{"formula": "β-Ga2O3", "sg": "C2/m", "case": "Ca on Ga's site next to Si on Ga's site, charge 0, on the Ga site with 6 O at 1.94 to 2.07 Å and the Ga site with 4 O at 1.84 to 1.87 Å, atom: Ca with 6 O at 2.20 to 2.30 Å, part of the defect", "xc": "r²SCAN", "Ca Bader charge q (ground state) [e]": 1.56}
{"formula": "A-type La2O3", "case": "germanium substitutional on lanthanum next to a fluorine substitutional on oxygen, charge +1, spin 1/2, on the O site with 6 La at a mean 2.73 Å, about Cs symmetry, nucleus: La with 7 O at 2.36 to 2.78 Å, 3.92 Å from the atom with the most spin, mean of 2 alike", "xc": "DD-PBE0 on HSE06 geometries", "remark": "this charge is never the stable one; the isotropic part lacks core polarization", "isotropic HFCC for lanthanum-139 [MHz]": 9.55, "anisotropic ¹³⁹La hyperfine coupling constant b (A∥ = a + 2b) [MHz]": 1.37}
{"formula": "AlN", "case": "strontium substitutional on aluminum, charge 0, spin 1/2, about Cs symmetry, nucleus: Al with 4 N at 1.87 to 1.90 Å, 3.19 Å from the atom with the most spin", "xc": "DD-PBE0 on HSE06 geometries", "remark": "the isotropic part lacks core polarization", "isotropic ²⁷Al HFCC [MHz]": 1.42, "²⁷Al anisotropic hyperfine constant b (A∥ = a + 2b) [MHz]": 0.72}
{"formula": "fluorosilicate glass (SiOF) with 7% F (modelled as Si36F8O68)", "case": "reaction Si-O + HBr → Si-Br + H-O of one molecule with one Si-O bond, at one 1.62 Å bond picked as typical, with the attacked Si bonded to 4 O, and the leaving O to 2 Si at an angle of 150° to the bond, in the product", "xc": "r2SCAN+rVV10", "remark": "the glass is a bond-switching model", "net Bader charge of the silicon atom under attack [e]": 3.15, "Bader charge of the leaving oxygen [e]": -1.47, "AIM charge on the bromine atom from the reactant molecule [e]": -0.68, "Bader effective charge of the H atom that undergoes transfer [e]": 0.66}
{"formula": "Zn-substituted 3C-SiC (F-43m) at a doping level of 1.5×10²¹ atoms/cm³ (3.12% of C lattice positions)", "case": "without spin-orbit coupling, periodic arrangement of neutral dopant atoms, undoped bulk r2SCAN cell dimensions", "xc": "LAK on r2SCAN geometries", "remark": "not checked against measurements; the valence band edge is ill-defined", "calculated mean position of the lowest impurity band in the minority spin channel within the gap above E_VBM [eV]": 1.79, "calculated bottom of the lowest minority-spin impurity band in the gap, above the valence band edge [eV]": 1.67, "calculated maximum energy of the lowest minority-spin defect band in the gap above the valence band edge [eV]": 2.07, "occupancy of the lowest minority-spin impurity band in the band gap [%]": 89, "Zn contribution to the lowest impurity band within the band gap, minority-spin channel [%]": 28, "weight of the lowest minority-spin in-gap impurity band on the atoms neighboring Zn [%]": 32}
{"formula": "NiSi", "sg": "Pnma", "case": "As-N pair (As on Si's site and N off-centre on a vacant Ni site), structure type: MnP, supercell size: 96 sites", "xc": "r²SCAN", "remark": "not checked against measurements; may include binding to the vacancy beside N; the interaction reaches far, so further shells and periodic images may matter; only an order of magnitude, with no vibrational entropy", "log₁₀ K_pair at 100 °C (dilute-limit equilibrium ratio of pair concentration to the product of isolated-solute concentrations, all per host atom)": 4.2, "log₁₀ K_pair at 400 °C (dilute-limit equilibrium ratio of pair concentration to the product of isolated-solute concentrations, all per host atom)": 2.7}
{"formula": "alpha-quartz SiO2", "sg": "P3221", "case": "F on O's site next to Zr on Si's site, charge 0, spin 1/2, about C1 symmetry, nucleus: Zr with 3 O at 1.92 to 1.95 Å and 1 F at 2.24 Å, part of the defect and with the most spin", "xc": "HSE06", "remark": "not checked against measurements; this charge is never the stable one; the sign means little, as η is near 1", "⁹¹Zr nuclear quadrupole coupling constant (NQCC) [MHz]": -41.3, "asymmetry parameter of the electric-field-gradient (EFG) tensor": 0.95}
{"formula": "hydrolysis of the Si-Si bond in SiH2(SiH3)-SiH3 (a cluster model of silicon) in aqueous solution", "case": "direct path (no adduct), 1 extra explicit water, pure water", "xc": "ωB97M-V/C-PCM//B3LYP-D4", "remark": "this method missed its lab check", "Gibbs energy of activation at 25 °C taken as the largest increase from the reactants or any preceding minimum [kJ mol⁻¹]": 161.5, "log10(k_Eyring/s⁻¹) per bond at 25 °C in pure water": -15.5}
{"formula": "c-In2O3", "case": "titanium substitutional on indium next to a magnesium substitutional on indium, charge +1, spin 1/2, on the In site with 6 O at a mean 2.18 Å and the In site with 6 O at a mean 2.19 Å, about C1 symmetry, nucleus: In with 6 O at 2.10 to 2.48 Å, 4.6 Å from the atom with the most spin", "xc": "HSE06", "remark": "a lower, rearranged state exists; the isotropic part lacks core polarization", "¹¹⁵In isotropic hyperfine constant [MHz]": -82.7, "axial hyperfine parameter b for indium-115 (with A∥ = a + 2b) [MHz]": 2.67}
{"formula": "ZnO", "case": "sodium substitutional on zinc next to a nitrogen substitutional on oxygen, net charge +2, spin quantum number 1, approx. C1 local symmetry", "xc": "PBEsol on HSE06 geometries", "net spin magnetization summed over all N sites [electrons]": 1.06, "net spin magnetization summed over all Na sites [electrons]": 0.01, "net spin magnetization summed over all O sites [electrons]": 0.75, "net spin magnetization summed over all Zn sites [electrons]": 0.18}
{"formula": "Hf0.5Zr0.5O2:Ho (Pca2₁, 18.8% cation-site substitution, 4.69% of O sites vacant for charge balance)", "case": "zero stress, one Hf13Zr13Ho6O61 special quasirandom structure (SQS)", "xc": "LDA", "remark": "not checked against measurements; the polar phase is strongly distorted; a more distorted form of the stress-free polar phase is lower", "isotropic aggregate bulk modulus, (KV + KR)/2 [GPa]": 200, "Hill-averaged shear modulus [GPa]": 80}
{"formula": "non-crystalline In-Zn oxide of metal composition In:Zn = 1:5", "case": "Zn atom (bonded to 4 O; 3.14 Å from the defect) at an O vacancy holding two H (charge +2; as one H on metal and a hydroxyl; the missing O was bonded to 4 Zn; nearest metals Zn at 1.9 Å, Zn at 2.0 Å, Zn at 2.2 Å, Zn at 2.4 Å and Zn at 2.7 Å)", "xc": "LAK on r2SCAN geometries", "remark": "such values missed their lab check; a learned potential made the glass", "⁶⁷Zn quadrupole coupling C_Q (eQV_zz/h) [MHz]": 22.7}